Calculated properties

DFT-LDA predicts that Hf4B3C (Pm-3m) has a D(E) averaged from about 0.2 eV below to about 0.2 eV above E_F of 0.462 states/eV per atom.
r2SCAN meta-GGA predicts that orthorhombic MnNi5 (Cmmm) has a D(E) averaged from about 0.2 eV below to about 0.2 eV above E_F of 0.621 states/eV per atom, a spin polarization around the Fermi energy of -53.65 % and a max. atomic spin moment m_s of 3.425 Bohr magnetons.
optB86b-vdW gives hexagonal Hf3RhFe2Al3 (P-62m) a D(E) averaged from about 0.2 eV below to about 0.2 eV above E_F of 0.785 states/eV per atom.
r2SCAN meta-GGA predicts that AuCuAgSn (Ama2) (on the lattice of AuCuNiSn) has a D(E) averaged from about 0.2 eV below to about 0.2 eV above E_F of 0.240 states/eV per atom.
v2-sregTM predicts that tetragonal Ni3Cu5 (P4mm) (-1% uniaxial deformation along [110]) has a D(E) averaged from about 0.2 eV below to about 0.2 eV above E_F of 0.860 states/eV per atom.
vdW-DF2 predicts that rhombohedral Mg4RhPd2Ag (R-3m) (+1.5% biaxial strain parallel to (11-20)) has a D(E) averaged from about 0.2 eV below to about 0.2 eV above E_F of 0.413 states/eV per atom.
vdW-DF-cx+SOC gives trigonal Ti2Co4Al3 (P-3m1) a D(E) averaged from about 0.2 eV below to about 0.2 eV above E_F of 0.825 states/eV per atom, a max. atomic spin moment m_s of 0.517 Bohr magnetons and a largest single-atom μ_orb (magnitude) of 0.018 Bohr magnetons.
DFT (PBEsol) gives orthorhombic Sb4S2SeTe3 (Imm2) a D(E) averaged from about 0.2 eV below to about 0.2 eV above E_F of 0.506 states/eV per atom.
r2SCAN meta-GGA predicts that hexagonal FePdS2 (P-6m2) (pressure: 16 GPa) has a D(E) averaged from about 0.2 eV below to about 0.2 eV above E_F of 0.532 states/eV per atom and a Fermi-surface average of v_F of 3.907 10⁵ m/s.
DFT (PBEsol) predicts that trigonal RuNi3Pt2 (P3m1) (cell parameters taken from RuNi3Cu2) has a D(E) averaged from about 0.2 eV below to about 0.2 eV above E_F of 1.405 states/eV per atom, a spin polarization around the Fermi energy of -37.78 %, a max. atomic spin moment m_s of 0.561 Bohr magnetons, a magnetocrystalline anisotropy energy (positive for an easy axis) of -0.049 meV/atom, an E_MCA/V (easy axis positive) of -0.686 MJ/m³ and a M_orb for the most magnetic atomic species of 0.032 Bohr magnetons.
DFT (PBEsol) gives Zr2V3Cr (R-3m) a D(E) averaged from about 0.2 eV below to about 0.2 eV above E_F of 1.501 states/eV per atom.
HSE06 hybrid DFT gives Ca2HfNbSe6 (P4/mmm) a D(E) averaged from about 0.2 eV below to about 0.2 eV above E_F of 0.197 states/eV per atom.
rVV10 gives monoclinic NbMn2Te6 (C2/m) (+1.6% biaxial strain parallel to (010)) a D(E) averaged from about 0.2 eV below to about 0.2 eV above E_F of 0.503 states/eV per atom, a spin polarization around the Fermi energy of -37.04 %, a max. atomic spin moment m_s of 2.669 Bohr magnetons, a total energy per atom referenced to zero strain of 2.640 meV/atom and a mean in-plane stress σ_∥ (positive = tensile) of 0.911 GPa.
r2SCAN meta-GGA gives orthorhombic PdGe (-2.4% biaxial strain parallel to (001)) a D(E) averaged from about 0.2 eV below to about 0.2 eV above E_F of 0.267 states/eV per atom, a total energy per atom referenced to zero strain of 11.83 meV/atom and a mean in-plane stress σ_∥ (positive = tensile) of -4.806 GPa.
OFR2 predicts that CsCl-type CoSi (Pm-3m) (-1% uniaxial deformation along [111]) has a D(E) averaged from about 0.2 eV below to about 0.2 eV above E_F of 0.787 states/eV per atom, a Fermi-surface average of v_F of 2.310 10⁵ m/s, a spin polarization around the Fermi energy of -67.28 %, a max. atomic spin moment m_s of 0.690 Bohr magnetons, a total energy per atom referenced to zero strain of 0.946 meV/atom and an axial stress under uniaxial loading (tensile positive) of -2.541 GPa.
DFT (PBEsol) gives hexagonal NbMnGaC (P-6m2) a D(E) averaged from about 0.2 eV below to about 0.2 eV above E_F of 0.649 states/eV per atom, a spin polarization around the Fermi energy of 1.41 %, a max. atomic spin moment m_s of 1.044 Bohr magnetons, a magnetocrystalline anisotropy energy (positive for an easy axis) of -0.030 meV/atom, an E_MCA/V (easy axis positive) of -0.393 MJ/m³ and a M_orb for the most magnetic atomic species of 0.010 Bohr magnetons.